* NbNa3Se4 in I-43m, (001) facet, 18.4 Å thick film: PET-OMAD-S (machine-learned potential) γ_surf 0.21 J/m2
* Nb3Si2 in P4/mbm, (100) facet, 16.8 Å thick film: r2SCAN meta-GGA γ_surf 2.57 J/m2
* Mg3Au4Zn in P4/mmm, (110) surface, 11.5 Å film: PET-OMAD-S (machine-learned potential) γ_surf 0.87 J/m2
* NiCeSb2 in P4/nmm, (101) facet, 11.8 Å thick film: SevenNet-0 (machine-learned potential) γ_surf 0.55 J/m2
* In4La3Mg2 in C2/m, (010) facet, 7.4 Å thick film: HSE06 hybrid DFT (remark: doubtful: it includes the strain energy of another functional's geometry) γ_surf 0.99 J/m2
* ReO3 in P6/mmm, (10-10) facet, 15.4 Å thick film: r2SCAN meta-GGA γ_surf 1.08 J/m2
* CeSr2O4 in Pbam, (100) facet, 12.1 Å thick film: DFT (PBEsol) γ_surf 1.12 J/m2
* Rb2AgPS4 in P-1, (100) surface, 11.5 Å film: DFT (PBEsol) γ_surf 0.25 J/m2
* Ag2MgGeS4 in I-4, (100) facet, 5.6 Å thick film: r2SCAN meta-GGA γ_surf 0.45 J/m2
* CoPS in Pmn2_1, (110) facet, 13.3 Å thick film: HISS (remark: doubtful: it includes the strain energy of another functional's geometry) γ_surf 1.25 J/m2
* B2 ScIr in Pm-3m, (110) surface, 11.3 Å film: HISS (remark: doubtful: it includes the strain energy of another functional's geometry) γ_surf 2.34 J/m2
* MoPd2 in Cmcm, (100) surface, 4.1 Å film: DFT-LDA (remark: doubtful: it includes the strain energy of another functional's geometry) γ_surf 2.91 J/m2
* MgPtAgGa in F-43m, (110) surface, 4.5 Å film: DFT (PBEsol) γ_surf 0.95 J/m2
* RbSnCl3 in Amm2, (010) surface, 7.6 Å film: PET-OMat-S (machine-learned potential) (remark: doubtful: the cells may differ in a second way, such as a distortion that only some of them made, so their differences needn't come from the stated change) γ_surf 0.01 J/m2
* NiCu3 in I4/mmm, (100) surface, 3.6 Å film: r2SCAN+rVV10 (remark: doubtful: it includes the strain energy of another functional's geometry) γ_surf 2.25 J/m2
* AgYLaCa in P4mm, (110) facet, 7.7 Å thick film: DFT (PBEsol) γ_surf 0.82 J/m2